DFT results

RbTi₂HTe₂ [P4/mmm] / r²SCAN+rVV10 / net spin moment 0.05 μB per atom